First-principles data

monoclinic Ba2LaHfO6 (C2/m, #12) by DFT-PBEsol => K_0 112 GPa
monoclinic BaSn2Te3 (C2/c, #15) by PET-OMat-S (machine-learned potential) (remark: without LO-TO splitting) => highest-frequency Γ mode without LO–TO splitting 140 cm-1